{"formula": "amorphous InGa3Zn2O8 capped with amorphous Al2O3", "case": "Al atom (bonded to 6 O at 1.86 to 2.07 Å; 4.0 Å into the amorphous Al2O3 from the interface) in a stack", "xc": "HSE", "remark": "one small model of the interface", "ground-state intrinsic atomic orbital charge q_IAO of Al [e]": 1.30}
{"formula": "Al2O3 on Ga-terminated GaSb(001)", "case": "Al atom (bonded to 6 O at 1.89 to 2.09 Å; 2.3 Å into the amorphous Al2O3 from the interface) in a stack", "xc": "HSE", "remark": "one small model of the interface", "ground-state intrinsic atomic orbital charge q_IAO of Al [e]": 1.29}
{"formula": "amorphous Si3N4 capped with amorphous Al2O3", "case": "Al atom (bonded to 5 O at 1.80 to 1.91 Å; 5.3 Å into the amorphous Al2O3 from the interface) in a stack", "xc": "HSE", "remark": "one small model of the interface", "ground-state intrinsic atomic orbital charge q_IAO of Al [e]": 1.33}
{"formula": "amorphous InGaZnO4 capped with amorphous Al2O3", "case": "Al atom (bonded to 5 O at 1.81 to 2.02 Å; 4.7 Å into the amorphous Al2O3 from the interface) in a stack", "xc": "HSE", "remark": "one small model of the interface", "ground-state intrinsic atomic orbital charge q_IAO of Al [e]": 1.31}
{"formula": "amorphous Al2O3 layer on the SnO(001) substrate", "case": "Al atom (bonded to 5 O at 1.80 to 1.94 Å; 5.2 Å into the amorphous Al2O3 from the interface) in a stack", "xc": "HSE06 on HSE06+D3(BJ) geometries", "remark": "one small model of the interface", "ground-state intrinsic atomic orbital charge q_IAO of Al [e]": 1.34}
{"formula": "amorphous InGaZn4O7 capped with amorphous Al2O3", "case": "Al atom (bonded to 3 O at 1.72 to 1.77 Å and 1 F at 1.84 Å; bonded to the added F; 0.4 Å into the amorphous InGaZn4O7 from the interface) at an O vacancy with added 2 F (charge 0; 0.9 Å into the amorphous Al2O3 from the interface) in a stack", "xc": "HSE", "remark": "one small model of the interface", "ground-state intrinsic atomic orbital charge q_IAO of Al [e]": 1.27}
{"formula": "amorphous Al2O3 on amorphous In3GaZn2O8", "case": "Al atom (bonded to 4 O at 1.77 to 2.04 Å and 1 N at 2.00 Å; bonded to the added N; 0.3 Å into the amorphous In3GaZn2O8 from the interface) at an O vacancy with added NH (charge 0; 1.1 Å into the amorphous In3GaZn2O8 from the interface) in a stack", "xc": "HSE", "remark": "one small model of the interface", "ground-state intrinsic atomic orbital charge q_IAO of Al [e]": 1.23}
{"formula": "Al2O3 on GaN(0001)", "case": "Al atom (bonded to 4 O at 1.76 to 1.85 Å; 4.8 Å into the amorphous Al2O3 from the interface at the Ga face (0001) of GaN) in a stack", "xc": "HSE", "remark": "one small model of the interface; the glass has partly ordered", "ground-state intrinsic atomic orbital charge q_IAO of Al [e]": 1.37}
{"formula": "Al2O3/SiO2 gate stack on Si(001)", "case": "Al atom (bonded to 6 O at 1.87 to 2.02 Å; 0.9 Å into the amorphous Al2O3 from the SiO2/Al2O3 interface nearest the channel's lower face) in a stack", "xc": "HSE", "remark": "one small model of the interface", "ground-state intrinsic atomic orbital charge q_IAO of Al [e]": 1.29}
{"formula": "Al2O3 on In0.5Ga0.5As(110)", "case": "Al atom (bonded to 5 O at 1.78 to 1.95 Å; 5.3 Å into the amorphous Al2O3 from the interface) in a stack", "xc": "HSE", "remark": "one small model of the interface; the alloy is an ordered stand-in", "ground-state intrinsic atomic orbital charge q_IAO of Al [e]": 1.35}
{"formula": "orthorhombic HfO2(100) on amorphous Al2O3", "case": "Al atom (bonded to 6 O at 1.88 to 2.15 Å; 4.5 Å into the amorphous Al2O3 from the interface) in a stack", "xc": "HSE", "remark": "one small model of the interface", "ground-state intrinsic atomic orbital charge q_IAO of Al [e]": 1.29}
{"formula": "Al2O3 on Ge(001)", "case": "Al atom (bonded to 5 O at 1.77 to 2.10 Å; 2.0 Å into the amorphous Al2O3 from the interface) in a stack", "xc": "HSE", "remark": "one small model of the interface", "ground-state intrinsic atomic orbital charge q_IAO of Al [e]": 1.33}
{"formula": "amorphous Al2O3 capped with amorphous ZrO2", "case": "Al atom (bonded to 5 O at 1.79 to 2.04 Å; 1.7 Å from the defect's centre; 2.0 Å into the amorphous Al2O3 from the interface) at an O vacancy (charge +2; 0.3 Å into the amorphous Al2O3 from the interface) in a stack", "xc": "HSE", "remark": "one small model of the interface; includes a wider rearrangement of the stack; atoms move off their sites; the defect has rebonded away from its first site", "ground-state intrinsic atomic orbital charge q_IAO of Al [e]": 1.31}
{"formula": "amorphous Al2O3 on amorphous SiO2", "case": "Al atom (bonded to 4 O at 1.76 to 1.91 Å and 1 F at 2.02 Å; bonded to the added F; 2.0 Å into the amorphous Al2O3 from the interface) at an O vacancy with added F (charge +1; 0.3 Å into the amorphous Al2O3 from the interface) in a stack", "xc": "HSE", "remark": "one small model of the interface; includes a wider rearrangement of the stack", "ground-state intrinsic atomic orbital charge q_IAO of Al [e]": 1.35}